* Sr3Fe3Si2NbO14 (P321): GGA-PBEsol (remark: not the ground state) calculated largest Eg near the Fermi energy 0.741 eV, calculated electronic gap between occupied and empty levels 0.741 eV